Computed values

Li₂CrOF₅ (Cm) was studied in r²SCAN, where its lowest ω_opt(Γ) (< 0 if imaginary) equals 107.4 cm⁻¹.

Within r²SCAN, MgGa₂O₃Se (P1) is found to have a lowest ω_opt(Γ) (< 0 if imaginary) of 126.3 cm⁻¹, a ⟨ε_∞⟩ of 3.944 and a long-wavelength refractive index n_∞ averaged over polarisation directions of 1.986.

RuIr₂ (P-3m1) was studied in r²SCAN, where its lowest ω_opt(Γ) (< 0 if imaginary) equals 91.99 cm⁻¹.

Co₃PtN (Pm-3m) ((001) biaxial strain, ε_∥ = +2%, ε_⊥ = 0) was studied in HSE, where its lowest ω_opt(Γ) (< 0 if imaginary) equals 131.3 cm⁻¹.

Within GGA-PBEsol, Zn5S3SeTe (Imm2) is found to have a lowest ω_opt(Γ) (< 0 if imaginary) of 47.47 cm⁻¹.

CdHg3S2Te2 (Amm2) was studied in GGA-PBEsol, where its lowest ω_opt(Γ) (< 0 if imaginary) equals 17.16 cm⁻¹.

Within GGA-PBEsol, Sc₂SiGeO₇ (Cm) (-2.25% isotropic strain within the (001) plane) is found to have a lowest ω_opt(Γ) (< 0 if imaginary) of 121.8 cm⁻¹, a ⟨ε_∞⟩ of 3.743 and a long-wavelength refractive index n_∞ averaged over polarisation directions of 1.935.

W2Co3Al (Cmmm) (-2.4% biaxial strain in the (001) plane) was studied in GGA-PBEsol, where its lowest ω_opt(Γ) (< 0 if imaginary) equals 66.70 cm⁻¹.

ordered Si₀.₅Sn₀.₅ (P-6m2) (at 2 GPa) was studied in GFN1-xTB (tight binding), where its lowest ω_opt(Γ) (< 0 if imaginary) equals 35.69 cm⁻¹.

Within HISS, awaruite (Ni₃Fe) is found to have a lowest ω_opt(Γ) (< 0 if imaginary) of 218.3 cm⁻¹.

Within r²SCAN, Nb₂As (I4/mmm) is found to have a lowest ω_opt(Γ) (< 0 if imaginary) of 87.94 cm⁻¹.

MgIn2Te4 (P-42m) was studied in GGA-PBEsol, where its lowest ω_opt(Γ) (< 0 if imaginary) equals 40.29 cm⁻¹.

YRh2Sn (I4/mmm) (+3% shear strain between [110] and [001]) was studied in r²SCAN, where its lowest ω_opt(Γ) (< 0 if imaginary) equals 115.3 cm⁻¹.

Within PET-OMAD-S (machine-learned potential), Cd₂ZrN₂ (P-3m1) is found to have a lowest ω_opt(Γ) (< 0 if imaginary) of 25.72 cm⁻¹.

TlInS (Cmcm) (-0.8% biaxial strain in the (001) plane) was studied in PET-OMAD-S (machine-learned potential), where its lowest ω_opt(Γ) (< 0 if imaginary) equals 27.39 cm⁻¹.

Within GGA-PBEsol, Ta2TiSi3C6 (P3m1) (+2.4% shear strain between [0001] and [11-20]) is found to have a lowest ω_opt(Γ) (< 0 if imaginary) of 44.10 cm⁻¹.